First-principles data

## Ca3Cu4Zn4 (I-43m), (100) surface
r2SCAN results
surface energy: 1.1 J/m²

## tetragonal Au3CaGa4 (P4/mmm), (1 1 3) slab
r²SCAN+rVV10 results
surface energy: 1.1 J/m²

## monoclinic AgGaGe2O6 (C2/c), (1 0 0) slab
r2SCAN results
surface energy: 0.9 J/m²

## triclinic AuMnPd (P1), (-2 1 1) slab
r2SCAN results
surface energy: 1.3 J/m²

## triclinic C10InN20Zn9 (P1), (0 1 0) slab
r2SCAN results
remark: may be polar
surface energy: 0.7 J/m²

## orthorhombic NiPr2Sn6 (Cmmm), (0 6 1) slab, non-spin-polarized
r2SCAN results
surface energy: 0.9 J/m²

## orthorhombic zirconium monosilicide (ZrSi) (Pnma), (0 0 1) slab
r2SCAN results
surface energy: 1.9 J/m²

## Ag2CdGeS4 (Pna21), (210) surface
r²SCAN+rVV10 results
surface energy: 0.4 J/m²

## alpha-NaAlO2 (R-3m), (10-14) surface
r2SCAN results
surface energy: 0.9 J/m²

## CaNiGa2 (Cmcm), (130) surface, no spin
r2SCAN results
surface energy: 1.1 J/m²

## LiGdAg3Ir3(SO4)8 (C2), (11-1) surface
r2SCAN results
remark: may be polar
surface energy: 0.5 J/m²

## MnPd15S16 (C2/m), (110) surface
r2SCAN results
surface energy: 0.9 J/m²

## cubic ordered K0.875Na0.125 (Fm-3m), (3 3 1) slab
r2SCAN results
surface energy: 0.1 J/m²

## trigonal Hf2NNaS2 (P-3m1), (01-13) slab
r2SCAN results
surface energy: 0.8 J/m²

## orthorhombic ordered Mg0.4Zn0.6O (Pna21), (0 1 0) slab
r2SCAN results
surface energy: 1.3 J/m²

## monoclinic BiSe6Sn5 (P21/m), (1 0 0) slab
rev-vdW-DF2 results
surface energy: 0.2 J/m²

## monoclinic zinc titanium nitride (ZnTiN2) (Pm), (1 3 0) slab
r²SCAN+rVV10 results
remark: may be polar
surface energy: 2.0 J/m²

## monoclinic AuBr29C15Hf30Sb (Cm), (0 0 1) slab
r2SCAN results
surface energy: 0.0 J/m²

## orthorhombic K2O2Zn (Ibam), (0 1 0) slab
r²SCAN+rVV10 results
surface energy: 0.5 J/m²

## rhombohedral Ga3Ge2Ni3 (R-3m), (0001) slab, non-spin-polarized
r2SCAN results
surface energy: 1.1 J/m²

## K3WS4 (Pnma), (001) surface
r2SCAN results
surface energy: 0.2 J/m²

## orthorhombic AlHfO6Ta (Pbcn), (1 1 1) slab
r2SCAN results
surface energy: 1.4 J/m²

## monoclinic La3NSb3 (C2/m), (1 3 1) slab
r²SCAN+rVV10 results
surface energy: 0.7 J/m²

## cubic K4Se4Sn (P-43n), (1 0 0) slab
r²SCAN+rVV10 results
surface energy: 0.3 J/m²